At the optB88-vdW level, LaPd2Sb2 in P4/nmm (+1% biaxial strain in the (100) plane, other dimensions held) shows a DOS near EF (about ±0.2 eV) of 0.399 states/eV per atom, a ΔE vs. the undeformed cell of 2.695 meV atom⁻¹ and a half-trace of the in-plane stress tensor (compression negative) of 1.767 GPa.
According to rev-vdW-DF2, SiCl3 in C2/m (remark: without LO-TO splitting) has a top zone-centre optical mode of 597 cm⁻¹.
According to MACE-MPA-0 (machine-learned potential), ScFePd in Imma has a compression modulus of 97 GPa.
According to DFT-PBE, Sc5Al2N7 in R-3m (-1% uniaxial strain along [0001]) has a lattice parameter along the a axis of 3.124 Å, a cell parameter along the c axis of 52.62 Å, a density ρ of 4.221 g/cm^3, a mean distance to the closest neighbouring atom of 2.182 Å, a smallest first-neighbour distance of scandium of 2.225 Å and a d_max from Sc to its first coordination shell of 2.228 Å.